First-principles data

[DFT (PBEsol)] Ti₂VAg (P4₂/mmc): bulk modulus = 149 GPa
[PET-OMat-S (machine-learned potential)] Sc₃AuGa₃Si₂ (P6̄2m): lowest Γ-point phonon frequency excluding acoustic modes (imaginary reported as negative) = 61.30 cm⁻¹
[PBEsol+D3(BJ)] Rb3NaAuICl2 (Pm): E_form = -1.4 eV per atom
[PET-MAD-S 1.6 (machine-learned potential)] MgCdSeS (P1) (remark: without LO-TO splitting): highest Γ-point phonon frequency = 353 cm⁻¹